First-principles data

HfV₂Rh₉ (P-3m1), +1.6% biaxial strain in the (0001) plane, other dimensions held by PBEsol => density of states within about 0.4 eV of the Fermi level 0.770 states/eV per atom, energy relative to the unstrained cell 14.08 meV/atom, mean in-plane stress, positive in tension 9.738 GPa
ZrScSb (P4/nmm) by HSEsol => density of states within about 0.4 eV of the Fermi level 0.652 states/eV per atom, energy of mixing from Sc2Sb and Zr2Sb in the P4/nmm structure 63.96 meV/atom
TaVIr₂O₈ (Immm) by LDA => density of states within about 0.4 eV of the Fermi level 0.480 states/eV per atom, largest spin moment on one atom 0.001 μB
Nb2MoW (Imm2) by r2SCAN => density of states within about 0.4 eV of the Fermi level 0.697 states/eV per atom, highest zone-centre vibration of the computed cell 255.6 cm⁻¹, energy of mixing from NbW and NbMo in the Fd-3m structure 0.386 meV/atom
TaMoN₂ (P-6) by r2SCAN+SOC => density of states within about 0.4 eV of the Fermi level 0.438 states/eV per atom
AuIn (P4/nmm) by r2SCAN => density of states within about 0.4 eV of the Fermi level 0.291 states/eV per atom
HfNi₂Si₂ (Fmmm) by MS0 => density of states within about 0.4 eV of the Fermi level 0.530 states/eV per atom
4Hb-tantalum disulfide, -0.5% biaxial strain in the (0001) plane by rVV10 => density of states within about 0.4 eV of the Fermi level 0.540 states/eV per atom, energy relative to the unstrained cell 0.690 meV/atom, mean in-plane stress, positive in tension -1.133 GPa